| Compound | Symmetry | System | Theory | Remark | Result |
|---|---|---|---|---|---|
| CsAgHfF6 | P312 | +4.5% shear strain between [1-100] and [11-20] | DFT-HSE06 | without LO-TO splitting | highest zone-center phonon 576 cm⁻¹ |
| Rh$_{3}$V$_{2}$Mg | P4/mmm, No. 123 | - | HISS | - | volume 13.9 Å³ per atom |